Computed values

## Ca3La7Ce3N13 (#146), temperature: 300
r²SCAN results
lattice thermal conductivity along c at 300 K by the Boltzmann equation in r2SCAN: 2.07 W/(m K)

## TiGeO4 (#14)
r²SCAN results
static dielectric constant: 130.6

## ThMo6Se8 (#148), (11-20) surface plane
r²SCAN+rVV10 results
surface energy: 0.78 J/m²

## ordered RuGe0.75Si0.25 (#146), spin polarisation off
r²SCAN results
density: 9.64 g/cm³
cohesive energy: 5.53 eV/atom